According to DFT (PBEsol), cubic TiTaRu2 in Fm-3m has a Fermi velocity averaged over the Fermi surface of 3.574 10⁵ m/s.

According to DFT (r2SCAN), monoclinic Sc2GaAlO6 in Cm (at the lattice parameters of In2GaAlO6) has a CBM effective mass of 0.58 mₑ.

In the lab, BeSe (F-43m) shows a smallest direct gap of 5.5 eV (zincblende, direct gap at zone centre). According to r2SCANh, zinc-blende BeSe in F-43m has a calculated Eg^dir of 5.743 eV.

At the DFT-LDA level, niningerite (magnesium sulphide) (at 10 GPa) shows a calculated Eg^dir of 4.276 eV.

Experimentally, unstrained BaCl2 (Pnma) has a density of 3.9 g/cm³ (298 K). Experimentally, unstrained BaCl2 (hexagonal, P-62m) has a = 8.113, c = 4.675 Å. At the DFT (PBEsol) level, hexagonal barium chloride (under uniaxial strain of -2% in the [0001] direction) shows an a of 8.066 angstrom, a cell length c of 4.510 angstrom, a density of 4.082 g/cm³, an average nearest-neighbor distance of 3.131 angstrom, a shortest Ba–X distance (X in the first shell) of 3.038 angstrom and a longest Ba–X distance (X = first-shell neighbor) of 3.322 angstrom.

At the DFT (r2SCAN) level, monoclinic SrZn2N2 in P2/m shows an average DOS within approximately ±0.2 eV of the Fermi level of 0.173 states/eV per atom.

At the DFT (PBE) level, cubic MnCrGa2 in Fm-3m shows an average DOS within approximately ±0.2 eV of the Fermi level of 0.629 states/eV per atom, a Fermi velocity averaged over the Fermi surface of 3.290 10⁵ m/s, a spin polarization near EF of -57.34 % and a largest on-site spin moment of 2.159 μ_B.

According to DFT-LDA, orthorhombic AuCuSn2 in Imm2 (+1.5% isotropic strain within the (100) plane) has an average DOS within approximately ±0.2 eV of the Fermi level of 0.349 states/eV per atom.

At the DFT (PBEsol) level, monoclinic In3GaAs3Sb in Pm (at the lattice parameters of In3GaP3Sb) shows an average nearest-neighbor distance of 2.511 angstrom and a mean As-site bond distance (CN = 4) of 2.544 angstrom.

At the TASK level, tetragonal K2NiO2 in I4/mmm (-1.2% isotropic strain within the (001) plane) shows a largest on-site spin moment of 1.431 μ_B.

According to HSE06@PBE, monoclinic Ge2SiN4 in Cc (strained +2.25% in shear between [010] and [001]) has a calculated Eg^dir of 4.260 eV.

According to DFT (PBE), monoclinic MgZnO2 in Pm has an a of 5.693 angstrom, a b-axis lattice constant of 3.301 angstrom, a cell length c of 10.46 angstrom, a density of 4.114 g/cm³, an average nearest-neighbor distance of 1.991 angstrom and a β (conventional cell) of 90.00 degrees.

According to DFT (PBE), monoclinic MgZnAl4O8 in Cm has an average volume per atom of 10.0 Å3/atom.

According to PET-OMat-S (machine-learned potential), InGa3O6 in R3 (+2.4% biaxial strain in the (0001) plane) has an average volume per atom of 11.2 Å3/atom.

According to PBE+U, hexagonal Zn4CoGaO7 in P6_3/mmc has a ΔHf of -1.73 eV/atom.

According to DFT (PBE), orthorhombic CsGeClI2 in Pmmm has a density of 4.194 g/cm³, an average nearest-neighbor distance of 3.086 angstrom, an a of 4.502 angstrom, a b-axis lattice constant of 5.260 angstrom, a cell length c of 8.273 angstrom and a mean Ge-site bond distance (CN = 2) of 2.630 angstrom.

At the DFT (PBEsol) level, hexagonal ZrN (zirconium mononitride) in P6_3/mmc (under uniaxial strain of +0.5% in the [0001] direction) shows an average DOS within approximately ±0.2 eV of the Fermi level of 0.269 states/eV per atom, a strain energy per atom of 0.492 meV per atom and a uniaxial normal stress (compression negative) of 2.459 GPa.

According to MACE-MPA-0 (machine-learned potential), trigonal Pb2Ge5Si5 in P3m1 (-1.6% isotropic strain within the (0001) plane) has a strain energy per atom of 4.681 meV per atom and an average in-plane stress (tensile positive) of -1.902 GPa.

At the DFT (PBEsol) level, SrCaNb2O6 in P4/mmm shows a ΔHf of -2.87 eV/atom.

According to MACE-MPA-0 (machine-learned potential), hexagonal CeYNi6B4 in P6/mmm (remark: without LO-TO splitting) has a highest-frequency Γ mode without LO–TO splitting of 591 1/cm.

At the DFT (PBEsol) level, Ge3Sn3N8 in R3 shows a ΔHf of 0.11 eV/atom.

At the DFT (r2SCAN) level, monoclinic KInP2S7 in C2 (+1.5% isotropic strain within the (010) plane) shows a hole effective mass (harmonic mean over directions) of 1.402 mₑ, a strain energy per atom of 1.459 meV per atom and an average in-plane stress (tensile positive) of 0.651 GPa.

At the DFT (PBE) level, tetragonal WVGe2Si2 in P4mm shows an average DOS within approximately ±0.2 eV of the Fermi level of 0.337 states/eV per atom.

According to MACE-MPA-0 (machine-learned potential), rhombohedral GaBPAs in R3m has a ΔHf of -0.08 eV/atom.